DFT results

| compound | system | functional | remark | min. Hf-O bond distance [Å] | longest Hf–O bond length [Å] | surface–adsorbate Hf–O bond length [Å] |
|---|---|---|---|---|---|---|
| hydroxylated monoclinic HfO2(001), with 7.6 bridging OH per nm² | surface Hf atom (bonded to 6 O, and to O of the adsorbate; 1.0 Å below the adsorbate-free surface's top heavy atom) beside reacted acetylacetone (enol) (split into C5H7O2 (on Hf) and H (on O)), coverage 0.95 per nm² | r2SCAN+rVV10 | other products may be lower | 2.05 | 2.28 | 2.11 |